Simulation summary

At the a dielectric-dependent hybrid with spin–orbit coupling level, β-Al0.5Ga1.5O3/β-Al0.75Ga1.25O3 on β-Al0.75Ga1.25O3(−201) shows a band offset CBM(β-Al$_{0.75}$Ga$_{1.25}$O$_{3}$) − CBM(β-Al$_{0.5}$Ga$_{1.5}$O$_{3}$) of 0.247 eV, a calculated energy gap of β-Al$_{0.5}$Ga$_{1.5}$O$_{3}$ of 5.610 eV and a calculated energy gap of β-Al$_{0.75}$Ga$_{1.25}$O$_{3}$ of 5.946 eV.